{"compound": "KInI4", "space_group": "I41/amd", "method": "r2SCAN meta-GGA", "net magnetization [μB/atom]": 0.00}
{"compound": "KZn4SbAs2", "space_group": "R-3m", "method": "r2SCAN meta-GGA", "theoretical density [g/cm3]": 5.09, "energy relative to competing phases [meV/atom]": 6, "crystal binding energy relative to isolated atoms [eV per atom]": 2.21}
{"compound": "Co2RuPd2", "space_group": "I4/mmm", "method": "r2SCAN meta-GGA", "E_f [eV per atom]": 0.11}
{"compound": "Na3CuC4", "space_group": "R-3m", "method": "r2SCAN meta-GGA", "V/N [Å³ per atom]": 18.0}
{"compound": "MgFe2CrO6", "space_group": "Pna21", "method": "r2SCAN meta-GGA", "maximum atomic magnetic moment μ_max [Bohr magnetons]": 3.68, "J_s [T]": 0.00, "ferromagnetic stabilization energy relative to the lowest competing magnetic order [meV per magnetic atom]": -204.7}
{"compound": "MnCrF6", "space_group": "C2/c", "method": "r2SCAN+U", "theoretical density [g/cm3]": 2.72, "energy relative to competing phases [meV/atom]": 45}
{"compound": "MnP-type RhAs", "method": "DFT (PBE)", "net magnetization [μB/atom]": 0.00}
{"compound": "NaCuMn2F8", "space_group": "P-1", "method": "r2SCAN+U", "maximum atomic magnetic moment μ_max [Bohr magnetons]": 4.19, "J_s [T]": 0.63, "ferromagnetic stabilization energy relative to the lowest competing magnetic order [meV per magnetic atom]": -42}